Simulation summary

RPBE//rev-vdW-DF2 gives H loss from cyclo[C(O)CCH2CHCCCH2CH2]* to the surface, giving cyclo[C(O)CCHCHCCCH2CH2]* + H*, on Ir(100) an activation barrier from the adsorbed reactant of 0.72 eV.

r²SCAN+rVV10//rev-vdW-DF2 gives the dissociation of adsorbed CH2CHCH2 into adsorbed CH2CHCH and H on Ni/Si-terminated NiSi(010) (b < a < c setting) (remark: the same calculation in rev-vdW-DF2 missed its lab check) an activation barrier from the adsorbed reactant of 0.76 eV.

optB88-vdW//rev-vdW-DF2 gives the reaction Mo(N(CH3)2)2* → Mo(CH3NCH2)(N(CH3)2)* + H* on Mo/Si-terminated tetragonal MoSi2(110) (remark: the same calculation in rev-vdW-DF2 missed its lab check; the barrier may be too low, as DFT didn't follow the whole path) an activation barrier from the adsorbed reactant of 0.69 eV.

rev-vdW-DF2 predicts that the TaSi2(10-12) surface reaction SiHCl3* → SiCl3* + H* (Si-terminated slab, 7.9 at./nm² of preadsorbed Si) (supercell area of 1.53 nm²) (remark: this method missed its lab check on clean surfaces' barriers) has an activation barrier from the adsorbed reactant of 0.62 eV, a reverse activation barrier from the separately adsorbed products of 0.78 eV and an energy of the transition state relative to the gas-phase reactant of 0.13 eV.

rev-vdW-DF2 gives the reaction Al(N(CH3)2)* → Al* + N(CH3)2* on Al/Cu-terminated η2-CuAl(001) (axes b < c < a) (remark: this method missed its lab check) an activation barrier from the adsorbed reactant of 0.93 eV.

rev-vdW-DF2 predicts that the reaction Ti(N(CH3)2)3(Cp)* → Ti(N(CH3)2)3* + (Cp)* on Si-terminated C54-TiSi2(111) precovered with 2.8 (Cp) per nm² (supercell area of 1.82 nm²) (remark: this method missed its lab check on clean surfaces' barriers) has an activation barrier from the adsorbed reactant of 2.76 eV and an energy of the transition state relative to the gas-phase reactant of 2.07 eV.

rev-vdW-DF2 gives the reaction SiH3CH3* → SiH2CH3* + H* on Si-terminated IrSi(011) (axes b < a < c) precovered with 2.5 CH2CHCH2 per nm² (supercell area of 1.57 nm²) (remark: this method missed its lab check on clean surfaces' barriers) an activation barrier from the adsorbed reactant of 0.23 eV and a reverse activation barrier from the separately adsorbed products of 2.21 eV.

rev-vdW-DF2 predicts that the bond scission of adsorbed SiI2N(CH3)2 that gives N(CH3)2* and SiI2* on the Si-terminated (110) surface of Mo5Si3 (remark: this method missed its lab check) has an activation barrier from the adsorbed reactant of 0.51 eV.

rev-vdW-DF2 predicts that CoH(PF3)4(a) → Co(PF3)4(a) + H(a) on Si-terminated CoSi2(111) predosed to a coverage of 5.4 Cl atoms/nm² (supercell area of 1.49 nm²) (remark: this method missed its lab check on clean surfaces' barriers; only an estimate, as no saddle converged) has an activation barrier from the adsorbed reactant of 0.74 eV, an energy of the transition state relative to the gas-phase reactant of -0.01 eV and an energy of the transition state less that on the clean surface, both relative to the gas of -0.34 eV.

rev-vdW-DF2 predicts that the reaction (CH3)3CNH2* → (CH3)3CNH* + H* on Hf/N-terminated HfN(100) (remark: this method missed its lab check; the barrier may be too low, as DFT didn't follow the whole path) has an activation barrier from the adsorbed reactant of 0.98 eV and an energy of the transition state relative to the gas-phase reactant of -0.29 eV.

rev-vdW-DF2 gives dissociation of adsorbed CH2CHCH into CHCHCH* and H* on Ni-terminated δ-Ni2Si(100) (lattice parameters b < a < c) bearing 15.3 Si atoms per nm² (supercell area of 1.05 nm²) (remark: this method missed its lab check on clean surfaces' barriers; the surface itself rearranges) an activation barrier from the adsorbed reactant of 1.63 eV.

rev-vdW-DF2 predicts that the reaction Al(C2H5)2(EtCp)* → Al(C2H5)(EtCp)* + C2H5* on Al/Co-terminated CoAl(110) (remark: this method missed its lab check; an adsorbate's ring lies on the surface, and has nearly left its metal) has an activation barrier from the adsorbed reactant of 0.02 eV.

RPBE//rev-vdW-DF2 predicts that the RuAl(100) surface reaction RuCl2(CO)3* → RuCl(CO)3* + Cl* (Al-terminated slab, 14.9 at./nm² of preadsorbed Al) (supercell area of 1.07 nm²) (remark: it may split as it lands; the layer is metastable; a lower path, on which other bonds change too, may exist) has an activation barrier from the adsorbed reactant of 0.64 eV.

rev-vdW-DF2 predicts that the reaction HCOOH* → CHOH* + O* on Mo(110) precovered with 4.5 N(CH3)2 per nm² (1.12 nm² cell) (remark: this method missed its lab check on clean surfaces' barriers; the layer rearranges into a higher form than its reference, and a lower one may exist) has an activation barrier from the adsorbed reactant of 0.31 eV, a reverse activation barrier from the separately adsorbed products of 1.79 eV and an energy of the transition state less that on the clean surface, both relative to the gas of 0.67 eV.

RPBE//rev-vdW-DF2 gives CH3OH* → CH2OH* + H* on Ru(0001) precovered with 0.6 cymene nm⁻² (1.59 nm² cell, cymene: p-cymene) an activation barrier from the adsorbed reactant of 0.87 eV and a reverse activation barrier from the separately adsorbed products of 0.77 eV.

rev-vdW-DF2 predicts that the reaction Cu(hfac)(cod)* → Cu(hfac)* + cod* on Al/Cu-terminated θ-CuAl2(101) (cod: 1,5-cyclooctadiene, hfac: hexafluoroacetylacetonate) (remark: this method missed its lab check; it probably has a faster way to split) has an activation barrier from the adsorbed reactant of 0.45 eV and an energy of the transition state relative to the gas-phase reactant of -1.98 eV.

RPBE//rev-vdW-DF2 gives the reaction N2H4* → NH2NH* + H* on Rh(111) precovered with 9.9 CO per nm² (1.01 nm² cell) an activation barrier from the adsorbed reactant of 1.50 eV, a reverse activation barrier from the separately adsorbed products of 1.22 eV and an energy of the transition state less that on the clean surface, both relative to the gas of 0.79 eV.

rev-vdW-DF2 gives the reaction SiBr3CH3* → SiBr2CH3* + Br* on Si-terminated HfSi(210) (axes b < c < a) (remark: this method missed its lab check; the saddle is mainly another motion than the bond's breaking) an activation barrier from the adsorbed reactant of 0.20 eV and an energy of the transition state relative to the gas-phase reactant of -0.69 eV.

r²SCAN+rVV10//rev-vdW-DF2 gives the fragmentation CHCC(a) → CH(a) + C2(a) on (10-11)-oriented ε-TaN with nitrogen termination (remark: the same calculation in rev-vdW-DF2 missed its lab check) an activation barrier from the adsorbed reactant of 1.27 eV.

rev-vdW-DF2 gives the reaction cyclo[C(CH2)CHCHCHCH]* → cyclo[C(CH2)CCHCHCH]* + H* on Al-terminated D023-ZrAl3(110) (remark: this method missed its lab check) an activation barrier from the adsorbed reactant of 1.28 eV and an energy of the transition state relative to the gas-phase reactant of -0.70 eV.

optB88-vdW//rev-vdW-DF2 predicts that the Ni2Al3(10-11) surface reaction AlH3(N(CH3)3) → AlH3 + N(CH3)3 (Al termination, all species adsorbed) (remark: the same calculation in rev-vdW-DF2 missed its lab check; the barrier may be too low, as DFT didn't follow the whole path) has an activation barrier from the adsorbed reactant of 1.02 eV and an energy of the transition state relative to the gas-phase reactant of -1.01 eV.

RPBE//rev-vdW-DF2 gives surface SiH3N(CH3)2 splitting into N(CH3)2 and SiH3, all adsorbed, on Ru/Si-terminated CsCl-type RuSi(110) precovered with 14.4 Si per nm² (supercell area of 0.97 nm²) (remark: the reactant is unbound in this method, so this means little) an activation barrier from the adsorbed reactant of 0.64 eV.

optB88-vdW//rev-vdW-DF2 gives the dissociation of adsorbed ScI3 into adsorbed ScI2 and I on Al/Sc-terminated Al3Sc(111) with 10.3 preadsorbed H atoms per nm² (supercell area of 1.16 nm²) (remark: the same calculation in rev-vdW-DF2 missed its lab check on clean surfaces' barriers; the barrier may be too high, as the path starts above the reactants' lowest state; the saddle has no imaginary mode on a rigid slab) an activation barrier from the adsorbed reactant of 0.81 eV, an energy of the transition state relative to the gas-phase reactant of -2.16 eV and an energy of the transition state less that on the clean surface, both relative to the gas of 0.78 eV.

optB88-vdW//rev-vdW-DF2 predicts that the reaction Al(CH3)2Cl* → Al(CH3)Cl* + CH3* on Al/Rh-terminated RhAl(110) precovered with 3.0 CH2CHCH2 per nm² (supercell area of 1.01 nm²) (remark: the same calculation in rev-vdW-DF2 missed its lab check on clean surfaces' barriers; the barrier may be too high, as the path starts above the reactants' lowest state) has an activation barrier from the adsorbed reactant of 0.84 eV, an energy of the transition state relative to the gas-phase reactant of -0.68 eV and an energy of the transition state less that on the clean surface, both relative to the gas of 0.88 eV.

rev-vdW-DF2 predicts that the SiH2I–I bond-breaking step SiH2I2* → SiH2I* + I* on Si-terminated Mo3Si(110) with 3.7 N(CH3)2 nm⁻² preadsorbed (supercell area of 1.35 nm²) (remark: this method missed its lab check on clean surfaces' barriers; the layer rearranges into a higher form than its reference, and a lower one may exist; the search may have missed a lower arrangement of the layer) has an activation barrier from the adsorbed reactant of 0.11 eV, a reverse activation barrier from the separately adsorbed products of 0.66 eV and an energy of the transition state less that on the clean surface, both relative to the gas of 0.53 eV.

optB88-vdW//rev-vdW-DF2 gives SiH3N(CH3)2_ad → N(CH3)2_ad + SiH3_ad on Cl-precovered NiSi2(111) (Si-term., 8.7 Cl_ad/nm²) (supercell area of 1.15 nm²) (remark: the same calculation in rev-vdW-DF2 missed its lab check on clean surfaces' barriers; the surface itself rearranges) an activation barrier from the adsorbed reactant of 3.10 eV and an energy of the transition state relative to the gas-phase reactant of 2.56 eV.

r²SCAN+rVV10//rev-vdW-DF2 predicts that the breakdown of surface-bound CCHCHCHC to adsorbed CHCHC and CHC fragments on (010)-oriented ScSi (Sc/Si surface termination, unit cell edges c < a < b) (remark: the same calculation in rev-vdW-DF2 missed its lab check; a much lower path may exist) has an activation barrier from the adsorbed reactant of 1.76 eV.

RPBE//rev-vdW-DF2 gives the reaction Ni(tmeda)Cl2* → NiCl2* + tmeda* on Al/Ni-terminated NiAl(110) precovered with 11.0 H per nm² (1.64 nm² cell, tmeda: tetramethylethylenediamine) (remark: only an estimate, as no saddle converged; may be bound too weakly, as this method favours another spin) an activation barrier from the adsorbed reactant of 0.58 eV.

optB88-vdW//rev-vdW-DF2 predicts that the decomposition of surface-bound H2O2 to 2 surface-bound OH fragments on the Co(0001) facet (remark: the same calculation in rev-vdW-DF2 missed its lab check; only an estimate, as no saddle converged) has an activation barrier from the adsorbed reactant of 0.07 eV and an energy of the transition state relative to the gas-phase reactant of -0.53 eV.